Nb$_4$MnRu (space group Pmmn)
functional: PET-OMat-S (machine-learned potential)
lowest zone-center optical phonon frequency (negative if imaginary): 65.77 1/cm

TaCaNO2 (space group P4mm)
functional: HISS+SOC
lowest zone-center optical phonon frequency (negative if imaginary): 137.4 1/cm

YScTl$_2$Te$_4$ (space group P2/m)
functional: DFT (PBEsol)
lowest zone-center optical phonon frequency (negative if imaginary): 30.66 1/cm

Mn$_2$CoSi (space group I4/mmm)
functional: DFT (r2SCAN)
remark: doubtful
lowest zone-center optical phonon frequency (negative if imaginary): 172.5 1/cm

Co$_3$PtCu$_3$ (space group R3m)
functional: SevenNet-l3i5 (machine-learned potential)
lowest zone-center optical phonon frequency (negative if imaginary): 42.43 1/cm

C$_3$H$_6$CrN$_2$O$_6$ (space group P2$_1$/m), pressure: 2 GPa
functional: r2SCAN+rVV10
lowest zone-center optical phonon frequency (negative if imaginary): 34.96 1/cm

CoSnCl$_6$ (space group R$\bar{3}$)
functional: DFT (PBEsol)
lowest zone-center optical phonon frequency (negative if imaginary): 86.49 1/cm

Sc$_2$Ti$_2$PSb (space group I4mm)
functional: SevenNet-l3i5 (machine-learned potential)
lowest zone-center optical phonon frequency (negative if imaginary): 106.0 1/cm

CS2 (space group P42/mnm), at 4 GPa
functional: rVV10
lowest zone-center optical phonon frequency (negative if imaginary): 89.43 1/cm

HfGeN$_2$O (space group I4mm)
functional: SevenNet-0+D3(BJ) (machine-learned potential)
lowest zone-center optical phonon frequency (negative if imaginary): 154.0 1/cm

Bi$_2$InSe$_4$Cl (space group C2/m)
functional: DFT (PBEsol)
lowest zone-center optical phonon frequency (negative if imaginary): 33.87 1/cm

LaNiO$_6$Br (space group P312)
functional: CHGNet 0.3.0 (machine-learned potential)
remark: not the ground state
lowest zone-center optical phonon frequency (negative if imaginary): 91.56 1/cm

Zn$_2$Hg$_2$SeTe$_3$ (space group P3m1)
functional: MACE-MPA-0 (machine-learned potential)
lowest zone-center optical phonon frequency (negative if imaginary): 22.75 1/cm

LaTlTe$_2$ (space group R$\bar{3}$m)
functional: DFT (PBEsol)
lowest zone-center optical phonon frequency (negative if imaginary): 46.00 1/cm
average high-frequency dielectric constant: 9.929
isotropically averaged refractive index n(λ → ∞): 3.151

Cu$_2$Ag$_6$In (space group Immm)
functional: DFT (PBEsol)
lowest zone-center optical phonon frequency (negative if imaginary): 78.87 1/cm

NbMoB$_2$ (space group Amm2)
functional: MACE-MPA-0 (machine-learned potential)
lowest zone-center optical phonon frequency (negative if imaginary): 201.3 1/cm